| Crystal | Space group | Method | Heat of formation [eV atom⁻¹] |
|---|---|---|---|
| Tl<sub>2</sub>Pb<sub>2</sub>Se<sub>3</sub> | C2/m, monoclinic | PET-MAD-S 1.6 (machine-learned potential) | -0.58 |